* BaGaBi2 (space group No. 15): r2SCAN+rVV10 Re(ε) at 633 nm 8.7, imaginary part of the dielectric function at 633 nm 22
* Zn2Ga (space group I4/mmm): DFT-r2SCAN Re(ε) at 633 nm 9.8, imaginary part of the dielectric function at 633 nm 32
* LaRu (space group No. 194): DFT-r2SCAN Re(ε) at 633 nm 6.2, imaginary part of the dielectric function at 633 nm 22
* LaRh2In (space group No. 194): DFT-r2SCAN Re(ε) at 633 nm -0.44, imaginary part of the dielectric function at 633 nm 23
* Ba2LaIn2Sb4 (space group No. 12): r2SCAN+rVV10 Re(ε) at 633 nm 12, imaginary part of the dielectric function at 633 nm 9.7
* LaAgAl (space group No. 189): DFT-r2SCAN Re(ε) at 633 nm -2.7, imaginary part of the dielectric function at 633 nm 22
* SrMg4Sn2 (space group No. 136): DFT-r2SCAN Re(ε) at 633 nm 4.8, imaginary part of the dielectric function at 633 nm 25
* V3RhIr2 (space group No. 123): DFT-r2SCAN Re(ε) at 633 nm 8.0, imaginary part of the dielectric function at 633 nm 38
* TaCo2B2 (space group No. 11): DFT-r2SCAN Re(ε) at 633 nm 1.8, imaginary part of the dielectric function at 633 nm 25
* GaAl4 (space group No. 166): DFT-r2SCAN Re(ε) at 633 nm -58, imaginary part of the dielectric function at 633 nm 29
* YScO2 (space group R-3m): DFT-r2SCAN Re(ε) at 633 nm -3.1, imaginary part of the dielectric function at 633 nm 6.7
* Sc2MgRh2 (space group No. 127): DFT-r2SCAN Re(ε) at 633 nm -0.06, imaginary part of the dielectric function at 633 nm 15
* L21 Pd2ZrAl: DFT-r2SCAN Re(ε) at 633 nm 1.8, imaginary part of the dielectric function at 633 nm 9.3
* Pd5Pt4 (space group No. 139): DFT-r2SCAN Re(ε) at 633 nm -23, imaginary part of the dielectric function at 633 nm 17
* Sc6Ge2SiS3 (space group C2/m): DFT-r2SCAN Re(ε) at 633 nm 3.9, imaginary part of the dielectric function at 633 nm 14
* SrAu2Sb (space group Cmcm): DFT-r2SCAN Re(ε) at 633 nm 7.3, imaginary part of the dielectric function at 633 nm 16
* Sc3Ag8 (space group C2/m): DFT-r2SCAN Re(ε) at 633 nm -2.5, imaginary part of the dielectric function at 633 nm 15
* La3Ge5 (space group No. 190): DFT-r2SCAN Re(ε) at 633 nm 2.2, imaginary part of the dielectric function at 633 nm 21
* TiMnNi2Pt2Al2 (space group No. 115): DFT-r2SCAN Re(ε) at 633 nm 6.7, imaginary part of the dielectric function at 633 nm 18
* Sn3AsSCl (space group P21/m): r2SCAN+rVV10 Re(ε) at 633 nm 15, imaginary part of the dielectric function at 633 nm 18
* ScPdCuIn (space group No. 216): DFT-r2SCAN Re(ε) at 633 nm -7.3, imaginary part of the dielectric function at 633 nm 7.6
* CaLaPd5Ga2 (space group No. 123): DFT-r2SCAN Re(ε) at 633 nm 2.4, imaginary part of the dielectric function at 633 nm 17
* BiSc4N3 (space group No. 194): DFT-r2SCAN Re(ε) at 633 nm -4.5, imaginary part of the dielectric function at 633 nm 5.8
* Hf4InC2P (space group No. 187): DFT-r2SCAN Re(ε) at 633 nm 3.4, imaginary part of the dielectric function at 633 nm 17
* YGeSe (space group No. 139): DFT-r2SCAN Re(ε) at 633 nm -0.83, imaginary part of the dielectric function at 633 nm 5.1
* AgGa4 (space group Imma): DFT-r2SCAN Re(ε) at 633 nm -36, imaginary part of the dielectric function at 633 nm 25
* SrIr2Ge2 (space group No. 139): DFT-r2SCAN Re(ε) at 633 nm 2.8, imaginary part of the dielectric function at 633 nm 15
* Ca5Zn6 (space group No. 65): DFT-r2SCAN Re(ε) at 633 nm -13, imaginary part of the dielectric function at 633 nm 7.9
* BaRu2Sn2B (space group No. 123): DFT-r2SCAN Re(ε) at 633 nm 3.2, imaginary part of the dielectric function at 633 nm 15
* NiPt2Zn8 (space group No. 71): DFT-r2SCAN Re(ε) at 633 nm -11, imaginary part of the dielectric function at 633 nm 19
* Au5In4 (space group No. 12): DFT-r2SCAN Re(ε) at 633 nm -20, imaginary part of the dielectric function at 633 nm 19
* Nb2Co3Ge (space group No. 194): DFT-r2SCAN Re(ε) at 633 nm -0.52, imaginary part of the dielectric function at 633 nm 25